First-principles data

A substitutional Pb impurity at the Zr site in monoclinic O$_2$Zr (P2$_1$/c, No. 14) (charge -1, spin 1/2, about C1 symmetry, nucleus: O with 2 Zr at 2.03 to 2.06 Å and 1 Pb at 2.30 Å, 2.3 Å from the atom with the most spin) was studied in HSE06 hybrid DFT (remark: this charge is never the stable one), where its isotropic ¹⁷O hyperfine coupling a equals -21.6 MHz, its axial ¹⁷O hyperfine coupling b (A∥ = a + 2b) equals -9.90 MHz, its net spin on the atom (in its Voronoi cell) equals 0.061 electrons, its net s spin on the atom (in its PAW sphere) equals 0.003 electrons and its net p spin on the atom (in its PAW sphere) equals 0.049 electrons. The vacancy-Hf pair ($\mathrm{V_{Ge}}$–$\mathrm{Hf_{Ge}}$) in α-quartz GeO$_2$ (charge -1, spin 1/2, about C1 symmetry, nucleus: O with 1 Ge at 1.70 Å and 1 Hf at 2.02 Å, part of the defect, 3.42 Å from the atom with the most spin) was studied in r2SCAN on HSE06 geometries (remark: in a test radical the isotropic part was over 25% off the all-electron value), where its isotropic ¹⁷O hyperfine coupling a equals 0.07 MHz and its axial ¹⁷O hyperfine coupling b (A∥ = a + 2b) equals -0.19 MHz. S on O's site next to Zr on Si's site in α-quartz SiO2 (P3221) (charge +3, spin 1/2, about C1 symmetry, nucleus: O with 1 Si at 1.66 Å and 1 Zr at 1.88 Å, 2.92 Å from the atom with the most spin) was studied in PBEsol on HSE06 geometries, where its isotropic ¹⁷O hyperfine coupling a equals -6.65 MHz, its axial ¹⁷O hyperfine coupling b (A∥ = a + 2b) equals -2.72 MHz, its quadrupole coupling eQVzz/h of ¹⁷O equals -2.48 MHz and its net spin on the atom (in its Voronoi cell) equals 0.024 electrons. C on O's site next to a vacancy of O in β-Ga2O3 (C2/m) (charge -1, spin 1/2, on the O site with 3 Ga at a mean 1.91 Å and the O site with 4 Ga at a mean 2.01 Å, about Cs symmetry, nucleus: O with 3 Ga at 1.83 to 1.95 Å, 3.53 Å from the atom with the most spin, mean of 2 alike) was studied in HSE06 hybrid DFT (remark: this charge is never the stable one), where its isotropic ¹⁷O hyperfine coupling a equals -8.32 MHz, its axial ¹⁷O hyperfine coupling b (A∥ = a + 2b) equals -1.42 MHz, its quadrupole coupling eQVzz/h of ¹⁷O equals 5.95 MHz, its field-gradient asymmetry η equals 0.33, its net spin on the atom (in its Voronoi cell) equals 0.012 electrons and its net s spin on the atom (in its PAW sphere) equals 0.001 electrons. Within HSE06 hybrid DFT, the vacancy-Sr pair ($\mathrm{V_{O}}$–$\mathrm{Sr_{Hf}}$) in monoclinic HfO$_2$ (P2$_1$/c, No. 14) (charge -1, spin 1/2, on the O site with 3 Hf at a mean 2.08 Å, about C1 symmetry, nucleus: O with 3 Hf at 2.06 to 2.13 Å, 2.13 Å from the atom with the most spin) is found to have an isotropic ¹⁷O hyperfine coupling a of -8.73 MHz, an axial ¹⁷O hyperfine coupling b (A∥ = a + 2b) of -2.45 MHz, a quadrupole coupling eQVzz/h of ¹⁷O of 0.81 MHz, a field-gradient asymmetry η of 0.83, a net spin on the atom (in its Voronoi cell) of 0.037 electrons and a net s spin on the atom (in its PAW sphere) of 0.001 electrons. Ga on Hf's site next to Ta on Hf's site in HfZrO4 (Pc) (polar orthorhombic phase, Hf and Zr in alternate (001) planes, charge +1, spin 1/2, about C1 symmetry, nucleus: O with 1 Ga at 2.02 Å, 1 Zr at 2.35 Å and 1 Hf at 2.37 Å, with the most spin) was studied in PBEsol on HSE06 geometries (remark: a lower, rearranged state exists), where its isotropic ¹⁷O hyperfine coupling a equals -24.8 MHz, its axial ¹⁷O hyperfine coupling b (A∥ = a + 2b) equals -85.7 MHz, its quadrupole coupling eQVzz/h of ¹⁷O equals -7.96 MHz and its net spin on the atom (in its Voronoi cell) equals 0.576 electrons. The Zn-Ge pair ($\mathrm{Zn_{In}}$–$\mathrm{Ge_{In}}$) in bixbyite In$_2$O$_3$ (charge +1, spin 1/2, on the In site with 6 O at a mean 2.18 Å and the In site with 6 O at a mean 2.19 Å, about C1 symmetry, nucleus: O with 1 Zn at 2.04 Å and 3 In at 2.24 to 2.27 Å, 2.61 Å from the atom with the most spin) was studied in HSE06 hybrid DFT (remark: a lower, rearranged state exists), where its isotropic ¹⁷O hyperfine coupling a equals -36.5 MHz, its axial ¹⁷O hyperfine coupling b (A∥ = a + 2b) equals -33.7 MHz, its quadrupole coupling eQVzz/h of ¹⁷O equals -3.52 MHz, its field-gradient asymmetry η equals 0.11, its net spin on the atom (in its Voronoi cell) equals 0.204 electrons and its net s spin on the atom (in its PAW sphere) equals 0.006 electrons. The N-Hf pair ($\mathrm{N_{O}}$–$\mathrm{Hf_{Al}}$) in sapphire (Al$_2$O$_3$) (charge -1, spin 1/2, about C1 symmetry, nucleus: O with 3 Al at 1.79 to 1.99 Å and 1 Hf at 2.08 Å, 2.08 Å from the atom with the most spin) was studied in PBEsol on HSE06 geometries, where its isotropic ¹⁷O hyperfine coupling a equals 1.11 MHz, its axial ¹⁷O hyperfine coupling b (A∥ = a + 2b) equals -4.91 MHz and its net spin on the atom (in its Voronoi cell) equals 0.064 electrons. A substitutional Co impurity at the Ti site in rutile O$_2$Ti (charge -1, spin 2, about D2h symmetry, nucleus: O with 2 Ti at 1.90 Å and 1 Co at 2.01 Å, 2.01 Å from the atom with the most spin, mean of 4 alike) was studied in r2SCAN on HSE06 geometries (remark: the ground state is unsure; in a test radical the isotropic part was over 25% off the all-electron value), where its isotropic ¹⁷O hyperfine coupling a equals -14.5 MHz and its axial ¹⁷O hyperfine coupling b (A∥ = a + 2b) equals -2.91 MHz. Within HSE06 hybrid DFT, a substitutional Au impurity at the Ti site in tetragonal O$_3$SrTi (I4/mcm, No. 140) (charge 0, spin 1/2, about C1 symmetry, nucleus: O with 1 Ti at 1.95 Å, 1 Au at 1.99 Å and 3 Sr at 2.63 to 2.81 Å, 1.99 Å from the atom with the most spin) (remark: this charge is never the stable one; some of the distortion may be the host's own) is found to have an isotropic ¹⁷O hyperfine coupling a of -14.0 MHz, an axial ¹⁷O hyperfine coupling b (A∥ = a + 2b) of -4.60 MHz, a quadrupole coupling eQVzz/h of ¹⁷O of -8.15 MHz, a field-gradient asymmetry η of 0.03, a net spin on the atom (in its Voronoi cell) of 0.023 electrons and a net s spin on the atom (in its PAW sphere) of 0.002 electrons. The vacancy-P pair ($\mathrm{V_{Hf}}$–$\mathrm{P_{Si}}$) in HfO$_4$Si (I4$_1$/amd, No. 141) (charge 0, spin 1/2, about C1 symmetry, nucleus: O with 1 Si at 1.63 Å and 2 Hf at 2.11 to 2.26 Å, 2.85 Å from the atom with the most spin) was studied in DD-PBE0 on HSE06 geometries (remark: this charge is never the stable one), where its isotropic ¹⁷O hyperfine coupling a equals -3.45 MHz, its axial ¹⁷O hyperfine coupling b (A∥ = a + 2b) equals -2.82 MHz, its quadrupole coupling eQVzz/h of ¹⁷O equals 2.92 MHz and its net spin on the atom (in its Voronoi cell) equals 0.013 electrons. Within r2SCAN on HSE06 geometries, a substitutional Na impurity at the Mg site in B1 MgO (charge 0, spin 1/2, about Cs symmetry, nucleus: O with 6 Mg at 2.09 to 2.14 Å, 2.88 Å from the atom with the most spin) (remark: HSE06, which gave the structure, may spread the hole too far; its structure isn't quite that of the measured centre; in a test radical the isotropic part was over 25% off the all-electron value) is found to have an isotropic ¹⁷O hyperfine coupling a of -5.32 MHz and an axial ¹⁷O hyperfine coupling b (A∥ = a + 2b) of -8.00 MHz. Within PBEsol on HSE06 geometries, the N-Al pair ($\mathrm{N_{O}}$–$\mathrm{Al_{Y}}$) in bixbyite O$_3$Y$_2$ (charge +2, spin 1/2, on the Y site with 6 O at a mean 2.28 Å, about C1 symmetry, nucleus: O with 3 Y at 2.18 to 2.20 Å, 2.99 Å from the atom with the most spin) is found to have an isotropic ¹⁷O hyperfine coupling a of -6.11 MHz, an axial ¹⁷O hyperfine coupling b (A∥ = a + 2b) of -4.78 MHz, a quadrupole coupling eQVzz/h of ¹⁷O of 1.01 MHz and a net spin on the atom (in its Voronoi cell) of 0.031 electrons. A substitutional Os impurity at the Sn site in rutile O$_2$Sn (charge +3, spin 1/2, about D2h symmetry, nucleus: O with 1 Os at 1.89 Å and 2 Sn at 2.18 to 2.23 Å, 1.89 Å from the atom with the most spin, mean of 4 alike) was studied in HSE06 hybrid DFT, where its isotropic ¹⁷O hyperfine coupling a equals -4.07 MHz, its axial ¹⁷O hyperfine coupling b (A∥ = a + 2b) equals -9.73 MHz, its quadrupole coupling eQVzz/h of ¹⁷O equals -2.96 MHz, its field-gradient asymmetry η equals 0.79, its net spin on the atom (in its Voronoi cell) equals 0.055 electrons and its net s spin on the atom (in its PAW sphere) equals 0.001 electrons. Within PBEsol on HSE06 geometries, the O-Sc pair ($\mathrm{O_{i}}$–$\mathrm{Sc_{Si}}$) in 4H-CSi (4H polytype, charge 0, spin 1/2, on the quasi-cubic site of Si, about Cs symmetry, nucleus: O with 1 C at 1.36 Å, 1 Si at 1.66 Å and 1 Sc at 2.03 Å, part of the defect, 1.36 Å from the atom with the most spin) is found to have an isotropic ¹⁷O hyperfine coupling a of -5.05 MHz, an axial ¹⁷O hyperfine coupling b (A∥ = a + 2b) of -11.9 MHz, a quadrupole coupling eQVzz/h of ¹⁷O of 8.29 MHz and a net spin on the atom (in its Voronoi cell) of 0.075 electrons. A substitutional Tc impurity at the Zn site in wurtzite OZn (P6$_3$mc, No. 186) (charge +2, spin 1/2, about Cs symmetry, nucleus: O with 3 Zn at 1.95 to 1.97 Å and 1 Tc at 2.15 Å, 2.15 Å from the atom with the most spin) was studied in DD-PBE0 on HSE06 geometries (remark: the ground state is unsure; rough, as it's sensitive to the k-mesh), where its isotropic ¹⁷O hyperfine coupling a equals 1.92 MHz and its axial ¹⁷O hyperfine coupling b (A∥ = a + 2b) equals -1.90 MHz.